DFT results

Q: What does Stillinger-Weber (force field) give for Cd5HgS2Se4 (space group #156) (+1.6% isotropic strain within the (0001) plane)?
A: The volume is 27.3 Å³/atom.